CoPd₃Ni₄ [I4/mmm] by DFT (PBEsol) (remark: without LO-TO splitting) => ω_max(Γ) 266 cm⁻¹
BaPdGa₆ [P4/mmm] by TM (remark: doubtful: it includes the strain energy of another functional's geometry) => formation energy -0.5 eV atom⁻¹